Simulation summary

crystal & space group & case & functional & result & measured \\
\hline
gallium vanadate & I$\bar{4}$, #82 & - & DFT (PBEsol) & G$_{H}$ 8.00 GPa; VRH Young's modulus 18.44 GPa; C11 31.29 GPa; C12 -15.94 GPa; C13 5.89 GPa & - \\
γ-copper(I) iodide & - & at 2 GPa & DFT (LDA) & G$_{H}$ 17.94 GPa; VRH Young's modulus 49.37 GPa; C11 79.57 GPa; C12 59.55 GPa; C44 26.51 GPa & CuI (sphalerite, F-43m) at ambient pressure: C11 45.1 GPa, C12 30.7 GPa, C44 18.2 GPa \\
Fr2Cs3RbH6 & Cm & - & PET-MAD-S 1.6 (machine-learned potential) & G$_{H}$ 8.42 GPa; VRH Young's modulus 20.08 GPa; Poisson's ratio (Hill) 0.192; speed of sound (longitudinal, polycrystalline) 2.332 km s⁻¹; shear sound speed (polycrystalline) 1.440 km s⁻¹; Debye temperature from elastic wave velocities 149.1 K & - \\
SnAlSe$_{2}$ & I4/mcm, #140 & - & MACE-MPA-0 (machine-learned potential) & G$_{H}$ 21.89 GPa; VRH Young's modulus 53.86 GPa; C11 69.84 GPa; C12 30.36 GPa; C13 4.79 GPa; C33 80.48 GPa & - \\
Ca$_{4}$Sr$_{2}$TeSe$_{4}$S & C2, #5 & - & PET-MAD-S 1.6 (machine-learned potential) & G$_{H}$ 31.60 GPa; VRH Young's modulus 77.66 GPa; highest Gamma-point phonon wavenumber of the calculated cell 230.6 cm^-1; ΔH$_{mix}$ relative to Sr$_{2}$Ca$_{4}$TeSe$_{5}$ (C2) and Sr$_{2}$Ca$_{4}$TeS$_{5}$ (C2) 2.008 meV/atom; Poisson's ratio (Hill) 0.229; speed of sound (longitudinal, polycrystalline) 4.750 km s⁻¹ & - \\
Ti$_{3}$HfN$_{4}$Br$_{4}$ & Pm, #6 & - & MACE-MPA-0+D3(BJ) (machine-learned potential) & G$_{H}$ 17.76 GPa; VRH Young's modulus 48.01 GPa; highest Gamma-point phonon wavenumber of the calculated cell 649.3 cm^-1; ΔH$_{mix}$ relative to TiNBr (R$\bar{3}$m) and HfNBr (R$\bar{3}$m) 0.319 meV/atom; Poisson's ratio (Hill) 0.352 & - \\
Sn$_{2}$Ge$_{4}$SiC & Fmm2, #42 & - & SevenNet-l3i5 (machine-learned potential) & G$_{H}$ 22.42 GPa; VRH Young's modulus 60.54 GPa; highest Gamma-point phonon wavenumber of the calculated cell 528.8 cm^-1; Poisson's ratio (Hill) 0.350; H$_{V}$ (empirical estimate) 3.386 GPa; speed of sound (longitudinal, polycrystalline) 4.331 km s⁻¹ & - \\
NaBaAs & P63/mmc & - & DFT (PBEsol) & G$_{H}$ 7.22 GPa; VRH Young's modulus 20.16 GPa; C11 44.97 GPa; C12 44.36 GPa; C13 9.81 GPa; C33 72.19 GPa & - \\